Simulation summary

Q: What does r²SCAN+rVV10 give for the reaction O-H* + PCl3 → O-PCl2* + HCl on dried amorphous SiO2 surface exposing strained Si sites (free OH density 1.4 nm⁻²) (1.45 nm² supercell) (remark: one patch of a glass that a learned potential made; the slab has a lower form)?
A: The d(P–O) of the new bond in the product is 1.60 Å.